| compound | space group | system | functional | remark | result |
|---|---|---|---|---|---|
| B2 MnPd | Pm-3m | +2% biaxial strain in the (110) plane, other dimensions held | DFT-r2SCAN | not the ground state | lowest optical-branch frequency at the BZ center (negative for an imaginary mode) 178.7 cm^-1 |
| Ruddlesden-Popper Sr2TiO4 | I4/mmm | +2.4% shear strain between [110] and [001] | DFT-PBEsol | - | E_strain 1.696 meV atom⁻¹; shearing stress (τ) 1.694 GPa |